Calculated properties

When KLiBeTe$_2$ [P3m1] is calculated with PET-OMAD-S+D3(BJ) (machine-learned potential), the formation energy from the elements is -0.7 eV/atom.